ZnInAlO4 (Cmcm, #63) was studied in HSE06, where its electronic permittivity equals 3.50, its refractive index equals 1.87, its birefringence equals 0.032, its reflectance below the gap equals 0.092 and its electronic polarisability equals 8.74 Å³ per formula unit. BiNi2InO6 (R3, #146) was studied in r²SCAN+U and HSE06, where its electronic permittivity equals 5.22, its ionic permittivity equals 6.61, its refractive index equals 2.28, its birefringence equals 0.065, its reflectance below the gap equals 0.153 and its electronic polarisability equals 16.2 Å³ per formula unit. Within r2SCAN, KTb2CuS4 (Cmcm) is found to have an electronic permittivity of 5.86, an ionic permittivity of 8.19, a refractive index of 2.42, a birefringence of 0.231, a reflectance below the gap of 0.173 and an electronic polarisability of 27.1 Å³ per formula unit. Within r2SCAN, BaBi2O6 (Fddd, #70) is found to have an electronic permittivity of 4.08, an ionic permittivity of 7.99, a refractive index of 2.02, a birefringence of 0.117, a reflectance below the gap of 0.114 and an electronic polarisability of 18.9 Å³ per formula unit. K3LuV2O8 (P-3m1, #164) was studied in r2SCAN, where its electronic permittivity equals 3.23, its ionic permittivity equals 10.4, its refractive index equals 1.80, its birefringence equals 0.017, its reflectance below the gap equals 0.081 and its electronic polarisability equals 22.7 Å³ per formula unit. Within r2SCAN, 2H-LiNbS2 is found to have an electronic permittivity of 11.6, an ionic permittivity of 3.07, a refractive index of 3.40, a birefringence of 1.241, a reflectance below the gap of 0.298 and an electronic polarisability of 11.8 Å³ per formula unit. Ca5VN5 (Pbcm, #57) was studied in r2SCAN, where its electronic permittivity equals 5.67, its ionic permittivity equals 12.0, its refractive index equals 2.38, its birefringence equals 0.022, its reflectance below the gap equals 0.167 and its electronic polarisability equals 24.4 Å³ per formula unit. SrMn2P2 (I4/mmm, #139) was studied in HSE06, where its electronic permittivity equals 10.0, its refractive index equals 3.16, its birefringence equals 0.122, its reflectance below the gap equals 0.270 and its electronic polarisability equals 17.7 Å³ per formula unit.